HSE06 predicts that a (1 1 0)-oriented Pb2SSe surface (space group #141) (8.5 Å thin film) (remark: doubtful: it includes the strain energy of another functional's geometry) has an E_surf of 0.2 J/m².
HSE06 predicts that a Nb_Si center in cubic perovskite SrSiO3 (x_Nb = 25%) (remark: doubtful: the run may have ended in a false, metastable or unconverged electronic or spin state) has a calculated widest gap in the density of states around EF of 3.190 eV and a calculated HOMO-LUMO gap of 0.315 eV.
PET-OMat-S (machine-learned potential) predicts that the (100) surface of Gd2BiO2 (space group I4/mmm) (7.7 Å film) has an E_surf of 0.7 J/m².
PBEsol predicts that an Au_Pt center in PtZn7 (space group #225) (1/4 substitution) has a D(E) averaged from about 0.4 eV below to about 0.4 eV above EF of 0.276 states/eV per atom.
HSE06 predicts that a neutral B_i center in NbPt3 (space group #139) (Pt-rich limit, 36-atom supercell) (remark: doubtful: it includes the strain energy of another functional's geometry) has a formation energy of 1.1 eV.
PBEsol predicts that Sc2TiZnN (space group #123) has a D(E) averaged from about 0.4 eV below to about 0.4 eV above EF of 0.597 states/eV per atom.
HSE06 gives a Hg_Ga center in Cu2Ga2SeTe3 (space group #5) (1/8 substitution) a substitutional energy of 1.3 eV.
HSE06 gives PdIn (space group #198) a calculated bandgap energy of 0.0 eV. Measurements on PdIn (B2, Pm-3m) find a band gap of 0 eV (a metal, no gap).